Calculated properties

Si2Sn (space group I-4m2), under biaxial strain of +1% in the (001) plane by B3LYP → calculated smallest direct gap 1.484 eV
BiGaMg2O6 (space group R3) by QSGW → calculated smallest direct gap 4.001 eV
Cd2MgO6W (space group R3), at the lattice parameters of MgZn2WO6 by M06-SX → calculated smallest direct gap 5.082 eV
AgF2Rb (space group R-3m) by HSE → calculated smallest direct gap 5.335 eV